monoclinic PtNi3 [No. 12], uniaxial strain ∥ [001]: +1%
functional: DFT (PBE)
electronic density of states near the Fermi level (within about 0.2 eV): 1.577 states/eV per atom
electron spin polarization in an energy window around E_F: -72.97 %
largest on-site spin moment: 0.740 Bohr magnetons
total energy per atom referenced to zero strain: 0.912 meV/atom
uniaxial stress (tension positive): 2.360 GPa

tetragonal FeCo3PdNi3 [No. 115]
functional: r2SCAN+rVV10
electronic density of states near the Fermi level (within about 0.2 eV): 0.869 states/eV per atom
electron spin polarization in an energy window around E_F: -68.88 %
largest on-site spin moment: 2.881 Bohr magnetons

cubic HfIr3 [No. 221]
functional: DFT (PBE)
electronic density of states near the Fermi level (within about 0.2 eV): 0.723 states/eV per atom
⟨v_F⟩: 4.797 10⁵ m/s

TaNbC2 [Pmmn], on the lattice of TaNbN2
functional: DFT (r2SCAN)
electronic density of states near the Fermi level (within about 0.2 eV): 0.300 states/eV per atom

B2 TiPd [Pm-3m]
functional: DFT-LDA
electronic density of states near the Fermi level (within about 0.2 eV): 1.549 states/eV per atom
⟨v_F⟩: 3.590 10⁵ m/s

orthorhombic NaInCu2O4 [No. 38]
functional: PBE+D3
electronic density of states near the Fermi level (within about 0.2 eV): 0.232 states/eV per atom

tetragonal TlI3 [No. 139]
functional: PBE+D3(BJ)
remark: doubtful
electronic density of states near the Fermi level (within about 0.2 eV): 0.595 states/eV per atom
⟨v_F⟩: 7.073 10⁵ m/s

tetragonal TaWRu3Co3 [No. 99], (001) biaxial strain, ε = -1.5%
functional: revTPSS
electronic density of states near the Fermi level (within about 0.2 eV): 0.771 states/eV per atom
total energy per atom referenced to zero strain: 8.218 meV/atom
mean biaxial stress (tension positive): -7.051 GPa